When amorphous Al72Si28 oxynitride with 40% N is calculated with r2SCAN+rVV10 (remark: a learned potential made the glass; this method failed its lab check; its conductivities tend to be low), the Allen-Feldman thermal conductivity (100 K) is 0.535 W/(m K), the Allen-Feldman thermal conductivity (150 K) is 0.856 W/(m K), the Allen-Feldman thermal conductivity (200 K) is 1.10 W/(m K), the Allen-Feldman thermal conductivity (250 K) is 1.28 W/(m K), the Allen-Feldman thermal conductivity (400 K) is 1.59 W/(m K) and the Allen-Feldman thermal conductivity (500 K) is 1.69 W/(m K). We ran r2SCAN+rVV10 on glassy As24S76 (remark: a learned potential made the glass; this method failed its lab check; its conductivities tend to be low) and found that its Allen-Feldman thermal conductivity (600 K) is 0.171 W/(m K). When glassy Ge32Se43S25 is calculated with r2SCAN+rVV10 (remark: a learned potential made the glass; this method failed its lab check; its conductivities tend to be low), the Allen-Feldman thermal conductivity (100 K) is 0.132 W/(m K), the Allen-Feldman thermal conductivity (150 K) is 0.143 W/(m K), the Allen-Feldman thermal conductivity (200 K) is 0.149 W/(m K), the Allen-Feldman thermal conductivity (250 K) is 0.152 W/(m K), the Allen-Feldman thermal conductivity (400 K) is 0.155 W/(m K) and the Allen-Feldman thermal conductivity (500 K) is 0.156 W/(m K). We ran r2SCAN+rVV10 on glassy (HfO2)0.6(ZrO2)0.28(TiO2)0.12 (remark: a learned potential made the glass; this method failed its lab check; its conductivities tend to be low) and found that its Allen-Feldman thermal conductivity (600 K) is 1.07 W/(m K). When amorphous Si59Al41 oxide is calculated with r2SCAN+rVV10 (remark: a learned potential made the glass; this method failed its lab check; its conductivities tend to be low), the Allen-Feldman thermal conductivity (100 K) is 0.438 W/(m K), the Allen-Feldman thermal conductivity (150 K) is 0.625 W/(m K), the Allen-Feldman thermal conductivity (200 K) is 0.759 W/(m K), the Allen-Feldman thermal conductivity (250 K) is 0.856 W/(m K), the Allen-Feldman thermal conductivity (400 K) is 1.03 W/(m K) and the Allen-Feldman thermal conductivity (500 K) is 1.09 W/(m K). When amorphous Si60N40 at 2.742 g/cm³ is calculated with r2SCAN+rVV10 (remark: a learned potential made the glass; this method failed its lab check; its conductivities tend to be low), the Allen-Feldman thermal conductivity (100 K) is 0.479 W/(m K), the Allen-Feldman thermal conductivity (150 K) is 0.720 W/(m K), the Allen-Feldman thermal conductivity (200 K) is 0.882 W/(m K), the Allen-Feldman thermal conductivity (250 K) is 0.990 W/(m K), the Allen-Feldman thermal conductivity (400 K) is 1.16 W/(m K) and the Allen-Feldman thermal conductivity (500 K) is 1.21 W/(m K). We ran r2SCAN+rVV10 on glassy Si0.69Al0.2Zr0.11O1.135N0.51 (remark: a learned potential made the glass; this method failed its lab check; its conductivities tend to be low) and found that its Allen-Feldman thermal conductivity (600 K) is 1.25 W/(m K). When glassy (SiO2)0.72(B2O3)0.143(ZnO)0.137 is calculated with r2SCAN+rVV10 (remark: a learned potential made the glass; the cells have voids; this method failed its lab check; its conductivities tend to be low), the Allen-Feldman thermal conductivity (600 K) is 0.910 W/(m K).